Calculated properties

ordered Zr0.75Ti0.25N (I4/mmm, no. 139), (100) facet, 11.2 Å film by GGA-PBEsol -> E_vac − EF 2.5 eV
ZnSr2Ba (P4/mmm, no. 123), (110) facet, 11.2 Å film by optB88-vdW -> E_vac − EF 1.2 eV
AlTaN2 (P3m1, no. 156), (11-20) facet, 9.3 Å film by AM05 -> E_vac − EF 3.2 eV
bcc elemental chromium, (311) facet, 5.5 Å film by MS1 -> E_vac − EF 4.0 eV; vs expt.: Cr (Im-3m): work function = 4.6 eV (average value)
Sc2NO (C2/c, no. 15), (001) facet, 8.9 Å film by WC -> E_vac − EF 1.3 eV
CuTiGe (P63mc), (11-20) surface, 8.1 Å film by WC -> E_vac − EF 4.3 eV
Nb2TaC3 (P4/nmm, no. 129), (100) facet, 7.9 Å film by SG4 -> E_vac − EF 3.7 eV
NiPd4, (001)-oriented film, about 9 Å thick ({100} on the underlying cubic axes), with Li for the outermost Pd by LDA -> E_vac − EF 3.0 eV
Ga4Ba3Si2 (C2/m, no. 12), (110) facet, 16.2 Å film by GGA-PBEsol -> E_vac − EF 3.2 eV
MnPd2Ga, (100) film, about 8 Å thick ({110} on the underlying tetragonal axes), with In for the outermost Ga by r²SCAN -> E_vac − EF 4.3 eV
BaPt2GeBi (P21/m, no. 11), (010) facet, 4.7 Å film by GGA-PBEsol -> E_vac − EF 2.8 eV
PdTi2Si2 (P4/mbm, no. 127), (100) facet, 12.4 Å film by MS-B86bl -> E_vac − EF 3.6 eV
Sn2Pd13 (P-1, no. 2), (001) facet, 15.4 Å film by r²SCAN -> E_vac − EF 4.7 eV
TaZr2SiC4 (P3m1, no. 156), (11-20) facet, 5.1 Å film by GGA-PBEsol (remark: doubtful: this method may have relaxed the cell to another structure than the given one) -> E_vac − EF 3.6 eV
CaNbB4, (11-20) film, about 8 Å thick by r²SCAN -> E_vac − EF 3.5 eV
SnGaMn, (001)-oriented film, about 12 Å thick, with In for the outermost Sn by HISS (remark: doubtful) -> E_vac − EF 4.5 eV
ZrGe3 (Cmcm, no. 63), (001) facet, 5.7 Å film by r2SCAN+SOC -> E_vac − EF 4.5 eV
BiTiSe2 (P-6m2, no. 187), (11-20) facet, 3.5 Å film by GGA-PBEsol -> E_vac − EF 4.9 eV
Al2InC (P63/mmc, no. 194), (10-10) facet, 10.8 Å film by HSE06 -> E_vac − EF 3.8 eV
MnP-type platinum monosilicide, (110) facet, 6.1 Å film by GGA-PBEsol -> E_vac − EF 4.9 eV; vs expt.: PtSi (Pnma): work function = 4.97 eV
W5Ta4 (I4/mmm, no. 139), (101) facet, 12.1 Å film by BEEF-vdW -> E_vac − EF 4.2 eV
LaCaSi2 (Cmcm, no. 63), (001) facet, 9.8 Å film by HSE06 -> E_vac − EF 3.7 eV
tricopper germanide (Pm-3m, no. 221), (311) facet, 4.4 Å film by GAM -> E_vac − EF 4.2 eV; vs expt.: Cu3Ge (ε1 (orthorhombic), Pmmn): work function = 4.47 eV (film, epitaxial on c-plane sapphire, twinned, average over surface, KPFM)
Sn3CuAu2 (C2/m, no. 12), (100) facet, 19.5 Å film by mTASK -> E_vac − EF 4.2 eV